Computed values

Task: estimate the ωB97M-V/C-PCM//B3LYP-D4 result for the wet-etch step in which aqueous F⁻ breaks the Zr-O bond of the ZrO2 cluster model ZrF3-OZr(OH)3 (microsolvated by 3 extra waters, 1 mol/L etchant, metal binds the entering ligand first) (remark: this method missed its lab check; the metal has fewer neighbors than in many solids, so may react far more easily than its film; the metal may hold too few waters; ωB97M-V's barriers on metals are below measured ones; forms with a further bridge, which can be much lower, were left out).
Answer: Gibbs energy barrier at 25 °C (largest rise from the reactants or any minimum reached first) 81.3 kJ/mol and log10 of the Eyring rate per bond in s⁻¹ (25 °C, 1 mol/L of etchant) -1.4

Task: estimate the r²SCAN+rVV10 result for Hf(NEt2)4 adsorbed on 4H-SiC(0001), with one OH on each top Si atom (molecular adsorbate, areal density 0.56 nm⁻²) (remark: an idealized termination).
Answer: shortest nonbonded distance from adsorbate H to surface H 1.98 Å and largest change in Hf-N bond length on adsorption -0.012 Å

Q: What does LDA give for wurtzite-type GaN with magnesium substituted on 16.7% and titanium on 16.7% of the cation sites (single-domain (0001) epitaxial film, -2% biaxial strain, alloy modeled by one Ga32Mg8Ti8N48 SQS) (remark: not checked against measurements)?
A: The piezoelectric constant e33 is 0.80 C/m², the piezoelectric constant e31 is -0.62 C/m², the piezoelectric constant e15 is -0.37 C/m² and the piezoelectric constant e31,f of a clamped film is -0.91 C/m².

Task: estimate the ωB97M-V//ωB97X-D3(BJ) result for the gas-phase dissociation Mo(allyl)(CO)⁺ → Mo(CO)⁺ + allyl (remark: not checked against measurements; a ground state's spin is unsure).
Answer: dissociation energy at 0 K 2.78 eV

Task: estimate the optB86b-vdW on r²SCAN geometries result for Al on the N site (Al_N) in TiTaN2 [I41/amd, No. 141] (alloy with an ordered atomic arrangement) (remark: not checked against measurements).
Answer: solution energy (against bulk Al and N2) 8.27 eV

Q: What does r²SCAN give for an O atom (bonded to 4 In; 3.86 Å from the defect) at an O vacancy (charge 0; the missing O was bonded to 2 In and 1 Zn; nearest metals In at 1.7 Å, In at 1.9 Å, Zn at 2.1 Å, In at 3.4 Å and In at 3.5 Å) in amorphous indium gallium zinc oxide with an atomic ratio of In:Ga:Zn = 10:1:1 (remark: such values missed their lab check; a learned potential made the glass; it may ionize in a larger cell)?
A: The quadrupole coupling C_Q of ¹⁷O is 1.91 MHz and the field-gradient asymmetry η is 0.67.

Task: estimate the GGA-PBEsol result for zinc-doped tetragonal Hf0.5Zr0.5O2 (space group P42/nmc) with Zn on 3.12% of its cation sites and compensating vacancies on 1.56% of its O sites (polar-phase (001) in-plane lattice, ε_∥ = 0%, this phase in its lowest-energy epitaxial orientation, single quasirandom Zr16Hf15ZnO63 supercell) (remark: not checked against measurements).
Answer: calculated band gap (counting any defect levels) 4.07 eV

Q: What does optB88-vdW//r²SCAN+rVV10 give for the reaction Si-H* + TiBr4 → Si-Br* + TiHBr3 on Si(100)-(2×1) with two H per dimer, one on each dimer atom (cell footprint 1.18 nm²) (remark: r2SCAN+rVV10 missed its lab check on barriers)?
A: The activation barrier (from the adsorbed state) is 1.07 eV and the transition-state energy (relative to the separated reactants) is 0.54 eV.

Q: What does transition-state theory on HSE06-D3(BJ)//r²SCAN+rVV10 give for the reaction HfCp(NMe2)3 → Hf(C5H5)(NMe2)2* + NMe2* (opening one of the surface's Si-O bonds; HfCp(NMe2)3 = (cyclopentadienyl)tris(dimethylamido)hafnium) on dried a-SiO2 with strained, exposed Si sites and 1.4 free OH/nm² (surface cell area 1.45 nm², p = 10 Pa) (remark: r2SCAN+rVV10 missed its lab check on sticking probabilities; a lower path may exist; an unconfirmed saddle; one patch of a glass that a learned potential made; the slab has a lower form; with estimated vibrations)?
A: The log10 of the reverse rate constant in s⁻¹ (250 °C) is -3.6 and the log10 of the reaction probability per collision (250 °C) is 0.0.

Q: What does PW6B95-D3(BJ)//ωB97X-D3(BJ) give for an intermediate of the gas-phase reaction Hf(N(CH3)2)3Cp + cyclo[OSiH2OSiH2] → Hf(OSiH2OSiH2N(CH3)2)(N(CH3)2)2Cp (singlet, with both the old and the new bonds; second reactant: a molecular model of a siloxane ring of two Si; surface modeled: silica) (remark: not checked against measurements)?
A: The enthalpy at 298 K relative to the separated reactants is -123.4 kJ/mol.

Task: estimate the B2GP-PLYP-D3(BJ)//ωB97X-D3(BJ) result for the reaction Sr(OH)(g) + e⁻ → Sr(g) + OH⁺(g) + 2e⁻ (remark: not checked against measurements).
Answer: thermochemical threshold energy at 0 K 16.98 eV

Q: What does r²SCAN with spin–orbit coupling + Boltzmann transport with a constant mean free path give for SrBi3 [Pm-3m, No. 221] (crystal structure from r2SCAN) (remark: the same calculation in r2SCAN missed its lab check; without dispersion, so weakly bound layers or chains may lie too far apart)?
A: The ordinary weak-field Hall coefficient at 295 K (negative if electron-like) is 2.97 ×10⁻¹⁰ m³/C.